DFT results

When F impurity at the bcc-Mo Σ19(116)[1-10] STGB (Γ = 1/0.61 atoms/nm²) is calculated with r²SCAN (remark: this method missed its lab check), the lowest segregation energy, referenced to a substitutional site in bulk Mo (negative values favour segregation) is -3.15 eV.